DFT results

With r2SCAN meta-GGA, we obtain for an N dangling bond (backed by two Si) with added H near the interface of SiO2 on Si3N4 (model 2) (at a depth of 1.6 Å in amorphous Si3N4 from interface 2) (remark: one site in one model; this method missed its lab check) a r(N-H) at charge 0 of 1.014 angstrom, a harmonic N-H bond-stretching frequency, q = 0 of 3532 cm-1, an anharmonically corrected N-H stretching frequency, q = 0 of 3389 cm-1, a harmonic N-D stretch wavenumber at charge state 0 of 2581 cm-1 and an anharmonic N-D LVM wavenumber, q = 0 of 2504 cm-1.

With r2SCAN meta-GGA, we obtain for Si on N's site with added H near the interface of Si3N4 on the polar faces of GaN (3.9 Å into the GaN from interface 1, the Ga face, (0001), of GaN against Si3N4) (remark: one site in one model; its depth differs with its charge; this method missed its lab check) a r(N-H) at charge +2 of 1.020 angstrom, a harmonic N-H bond-stretching frequency, q = +2 of 3351 cm-1, an anharmonically corrected N-H stretching frequency, q = +2 of 3157 cm-1, a harmonic N-D stretch wavenumber at charge state +2 of 2448 cm-1 and an anharmonic N-D LVM wavenumber, q = +2 of 2345 cm-1.

With r2SCAN meta-GGA, we obtain for an As dangling bond (backed by two Ga and one As) with added NH2 near the interface of Al2O3 on As-terminated GaAs(001) (1.2 Å into the GaAs from interface 2, the lower As-terminated (001) face of GaAs against Al2O3) (remark: one site in one model; the passivant also bonds to other atoms; this method missed its lab check) a r(N-H) at charge 0 of 1.020 angstrom, a harmonic N-H bond-stretching frequency, q = 0 of 3387 cm-1, an anharmonically corrected N-H stretching frequency, q = 0 of 3212 cm-1, a harmonic N-D stretch wavenumber at charge state 0 of 2475 cm-1 and an anharmonic N-D LVM wavenumber, q = 0 of 2381 cm-1.

Calculations on an O vacancy with added NH near the interface of Al2O3 on As-terminated In0.5Ga0.5As(001) (a-Al2O3 region, 1.0 Å from interface 1 (top face of As-terminated In0.5Ga0.5As(001) facing Al2O3)) with r2SCAN meta-GGA (remark: one site in one model; this method missed its lab check) yield a r(N-H) at charge 0 of 1.014 angstrom, a harmonic N-H bond-stretching frequency, q = 0 of 3489 cm-1, an anharmonically corrected N-H stretching frequency, q = 0 of 3317 cm-1, a harmonic N-D stretch wavenumber at charge state 0 of 2549 cm-1 and an anharmonic N-D LVM wavenumber, q = 0 of 2458 cm-1.